Calculated properties

crystal  space group  functional  energy of mixing from CsPbBr3 and CsPbI3 in the Pnma structure [meV/atom]
CsPbIBr2  Pmn21, No. 31  hybrid DFT (HSE06)  8.580